r2SCAN meta-GGA run on Sr2ScPt4Zn3 in C222, Cu substituting for Zn (5-fold site), 1 in 9 finished: lattice constant a = 6.013 Å, lattice constant b = 6.016 Å, lattice constant c = 11.12 Å, mean distance from the doped site to its 5 nearest neighbours = 2.548 Å, change in volume per atom = -0.295 %
MEAM (force field) run on Co2Fe3Ni2 in R3m finished: volume = 11.4 Å³/atom
HSE06 hybrid DFT run on C3Ge2Si3 in Pm finished: density of states within about 0.4 eV of the Fermi level = 0.154 states/eV per atom
r2SCAN meta-GGA run on Ta3NbRu4 in P4/mmm, Pt substituting for Ru (site 4 of 4), 6.25% Pt finished: lattice constant a = 3.031 Å, lattice constant c = 27.65 Å, mean distance from the doped site to its 13 nearest neighbours = 2.933 Å, change in volume per atom = 0.317 %
DFT (PBEsol) run on ScCoPdAl in F-43m, (110) surface, 8.7 Å film finished: computed band gap = 0.00 eV
DFT (PBEsol) run on AgCl3Mg in P-31m finished: bulk modulus = 26 GPa
DFT-LDA run on AuCa2Pd in Fm-3m (remark: doubtful: it includes the strain energy of another functional's geometry) finished: energy of formation = -0.72 eV/atom
HSE06 hybrid DFT run on CN5Nb4Ta2 in C2/m, C_N[0] center (next to 5 Nb and 1 Ta), 36-atom cell, from the pure elements (remark: doubtful: it includes the strain energy of another functional's geometry) finished: defect formation energy = 1.22 eV